At the PBEsol level, Si: silicon with 2 Si removed, in charge state −1, structure b60836 shows an energy relative to the starting structure of -1.29 eV.

At the DFT-r2SCAN level, HfO2: polar orthorhombic HfO2 with 1 O, 1 Zr and 1 H added, and 1 Hf removed, in charge state −2, structure 8f6918 shows an energy relative to the starting structure of 0.08 eV.

At the PBEsol level, SiC: 4H-SiC with 4 C added and 1 Si removed, in charge state −2, structure 91eb3c shows an energy relative to the starting structure of -8.46 eV.

According to PBEsol, MoS2: monolayer MoS2 with 4 O added, structure 7ad97c has an energy relative to the starting structure of -5.75 eV.

According to PBEsol, the MoSe2 monolayer with 2 Se removed and 3 H added (configuration 43997b) has an energy relative to the starting structure of 0.04 eV.

At the PBEsol level, GaN: GaN with 1 C, 1 O and 1 H added, and 2 Ga and 1 N removed, structure fa3dbe shows an energy relative to the starting structure of -14.24 eV.

According to DFT-r2SCAN, SiO2: α-quartz with 1 N, 2 Na and 2 H added, and 1 O removed, in charge state +1, structure e2c9d9 has an energy relative to the starting structure of -2.84 eV.

At the PBEsol level, Ge: the Ge(001) surface with 3 P and 3 H added, structure bea7df shows an energy relative to the starting structure of -0.16 eV.

At the PBEsol level, WSe2: monolayer WSe2 with 2 Nb added, and 1 Se and 2 W removed, structure 0db736 shows an energy relative to the starting structure of -3.51 eV.

According to PBEsol, ZrO2: monoclinic ZrO2 with 3 C and 1 H added, and 2 O removed, in charge state +1, structure 2e10ae has an energy relative to the starting structure of -5.01 eV.

At the DFT-r2SCAN level, Al2O3: the α-Al2O3(0001) surface with 1 Cl, 1 F and 2 H added, and 1 O removed, structure 382138 shows an energy relative to the starting structure of -0.26 eV.